Computed values

crystal, space group, case, theory, remark, heat of formation [eV/atom], experiment
Zr2SrBaO6, No. 225, -, DFT (PBEsol), -, -3.36, -
In3AlO6, Cm, -, DFT (LDA), doubtful: it includes the strain energy of another functional's geometry, -2.14, -
layered perovskite Nb2LaLiO7, No. 119, -, DFT (PBEsol), -, -2.90, -
TiSSe, P-3m1, -, DFT (LDA), doubtful: it includes the strain energy of another functional's geometry, -1.17, -
AlSc3O6, No. 146, -, DFT (LDA), doubtful: it includes the strain energy of another functional's geometry, -3.73, -
Ag5NiSn2, Pm, -, DFT (PBE), doubtful: it includes the strain energy of another functional's geometry, 0.08, -
PtVSe4, No. 10, -, DFT (LDA), doubtful: it includes the strain energy of another functional's geometry, -0.44, -
Ni2PtFe9, No. 123, -, DFT (PBEsol), -, 0.02, -
Al2SeS, No. 11, -, PBE+D3(BJ), -, -0.73, -
Ge2SSe, No. 166, -, PW91, -, -0.26, -
Hf2Zr6Co3Ni, C222, -, DFT (PBE), -, -0.29, -
Al4GaP5, No. 44, -, PBE+D2, doubtful: it includes the strain energy of another functional's geometry, -0.59, -
Ni2CdO4, No. 88, -, BLYP, doubtful: it includes the strain energy of another functional's geometry, -1.04, -
Ge6SSe3Te2, No. 12, -, optB86b-vdW, doubtful: it includes the strain energy of another functional's geometry, -0.23, -
VNbCe2O8, No. 82, -, DFT (PBEsol), -, -3.03, -
NbLaBa2O6, No. 25, -, DFT (PBEsol), -, -3.03, -
AlN, Fm-3m, -, MACE-MPA-0 (machine-learned potential), -, -1.29, "AlN (hexagonal, P63mc): formation enthalpy -318 kJ/mol (298 K)"
ZrSi4C3Ge2, No. 160, -, rev-vdW-DF2, -, 0.04, -
Sn2CuAg5, No. 6, -, DFT (PBE), -, 0.01, -
NiMgTe4, No. 14, -, DFT (LDA), doubtful: it includes the strain energy of another functional's geometry, -0.31, -
PdPtGeSi, No. 31, -, PET-OMat-S (machine-learned potential), -, -0.53, -
GeHfCSn, No. 160, -, DFT (r2SCAN), -, 0.44, -
anatase TiO2, I41/amd, started as anatase, revPBE, doubtful: it includes the strain energy of another functional's geometry, -2.89, "formation enthalpy -939.7 kJ/mol (anatase, 298 K)"
half-Heusler SnNiTi, -, -, DFT (PBE), -, -0.54, -
B3Al2Sb5, Imm2, -, DFT (r2SCAN), -, 0.22, -
Ga6WTi, No. 12, -, DFT (PBE), -, -0.15, -
tetragonal perovskite HfSrO3, -, -, MACE-MPA-0 (machine-learned potential), -, -3.55, HfSrO3 (monoclinic): formation enthalpy -1783.6 kJ/mol (298 K)
ZnPbSSe, No. 156, -, DFT (r2SCAN), doubtful: it includes the strain energy of another functional's geometry, -0.63, -
CrH2, Fm-3m, -, DFT (PBEsol), not the ground state, -0.03, -
Mn7KO12, No. 204, -, PBE+U, -, -1.94, -
PbSi9, I-4m2, -, DFT (PBEsol), -, 0.14, -
TiYRbO4, No. 107, -, BLYP, -, -3.07, -